CsYBe2F8 (R32) by r²SCAN → effective mass of electrons 0.73 m_0
Rb4BrClF2 (Imma) by r2SCAN+rVV10 → effective mass of electrons 0.44 m_0